First-principles data

compound & symmetry & theory & result \\
\hline
monoclinic Mn(SCN)2 & C2/m & r2SCAN+rVV10 & average on-site harmonic force constant for manganese 112 N/m; average on-site harmonic force constant for carbon 765 N/m; average on-site harmonic force constant for nitrogen 622 N/m; average on-site harmonic force constant for sulfur 226 N/m \\
monoclinic La2ZnMnO6 & - & r2SCAN+U and HSE06 & static ε_r 25.6 \\